Computed values

Calculations on TaPt2Te6 in No. 12 with r2SCAN+rVV10 (remark: doubtful: it includes the strain energy of another functional's geometry) yield a formation enthalpy of -0.3 eV atom⁻¹.
Calculations on In2GeSiO7 in No. 8 with revPBE (remark: doubtful: it includes the strain energy of another functional's geometry) yield a formation enthalpy of -1.7 eV atom⁻¹.